HSE06 run on triclinic Fe8OsAl6Si9 (P-1) finished: calculated minimum direct energy gap = 1.03 eV